When gaseous HfOBr (name: bromooxohafnium) is calculated with ωB97M-V//ωB97X-D3(BJ), the Hf 6s component of the MO emptied upon vertical ionization is 62 %, the Hf 5d component of the MO emptied upon vertical ionization is 24 %, the fraction of the vertically ionized orbital outside the occupied free-atom shells is 10 % and the √⟨r²⟩ of the orbital emptied upon vertical ionization is 1.8 Å.